DFT results

When the ReB₂/Si(100) metal-semiconductor junction is calculated with r2SCAN with HSE06 band edges (remark: this method failed its lab check), the electron injection barrier is 0.46 eV and the hole injection barrier is 0.66 eV.

When Cmcm ZrSi2(021) on F-43m GaAs(110) is calculated with r2SCAN+rVV10 with HSE06 band edges (remark: this method failed a lab check: a barrier's change between two metals on one substrate), the electron injection barrier is 0.56 eV and the hole injection barrier is 0.74 eV.

When a-LaO₁.₀₉N₀.₂₇/4H-SiC is calculated with r2SCAN with hybrid band edges (remark: a learned potential made the glass; this method failed a lab check: barrier for electrons), the conduction band offset (LaO1.09N0.27 relative to 4H-SiC) is -0.529 eV.

We ran r2SCAN+rVV10 with HSE06 band edges on monolayer PdSe₂ on a Zn(10-10) electrode (remark: this method failed a lab check: a barrier's change between two contacts, against spectra) and found that its electron injection barrier is 0.802 eV and its hole injection barrier is 1.443 eV.

When Zr2Ag on O-terminated diamond(001) is calculated with r2SCAN with HSE06 band edges (remark: this method failed its lab check), the electron injection barrier is 3.44 eV and the hole injection barrier is 1.86 eV.

We ran r2SCAN with HSE06 band edges on the ZrSi₂/Si(110) metal-semiconductor junction, with interfacial B (remark: this method failed its lab check) and found that its electron injection barrier is 0.57 eV and its hole injection barrier is 0.55 eV.

We ran r2SCAN with HSE06 band edges on the ZrRu/AlN(0001) metal-semiconductor junction (remark: this method failed its lab check) and found that its electron injection barrier is 2.50 eV and its hole injection barrier is 3.10 eV.

When PtSi(001) film on Si(001) substrate, Co on the Pt site at the interface (areal density 0.84 × 10¹⁴ cm⁻²) is calculated with HSE06 (remark: an idealized interface; the same calculation in r2SCAN failed its lab check), the Schottky barrier height for electrons, φBn is 0.98 eV and the hole Schottky barrier height is 0.17 eV.

We ran r2SCAN+rVV10 with HSE06 band edges on a cubic MgAg(100)/monoclinic La₂SiO₅(100) stack (remark: this method failed a lab check: a barrier's change between two metals on one substrate) and found that its electron injection barrier is 1.43 eV and its hole injection barrier is 4.81 eV.

When CoSi₂(110) contact to Si(110) with antimony substituted for silicon at the interface (areal density 1.59 × 10¹⁴ cm⁻²) is calculated with r²SCAN (remark: an idealized interface; this method failed its lab check), the Schottky barrier height for electrons, φBn is 0.21 eV and the hole Schottky barrier height is 0.57 eV.

We ran r2SCAN+rVV10 with HSE06 band edges on a hexagonal C(0001)/tetragonal La₂Pd₂O₅(100) stack (remark: this method failed a lab check: a barrier's change between two metals on one substrate) and found that its electron injection barrier is 1.93 eV and its hole injection barrier is 0.93 eV.

We ran r2SCAN+rVV10 with HSE06 band edges on Zn(0001) in contact with CaO(001) and found that its electron injection barrier is 2.74 eV.